Computed values

Q: What does r2SCAN meta-GGA give for YAuIn (P-62m) (structure optimized with r2SCAN)?
A: The resistivity–mean free path product for transport along a, constant-λ approximation is 66.6 ×10⁻¹⁶ Ω m², the ρλ along the c axis at constant λ is 10.7 ×10⁻¹⁶ Ω m² and the ρλ product (constant mean free path, from the direction-averaged conductivity) is 24.3 ×10⁻¹⁶ Ω m².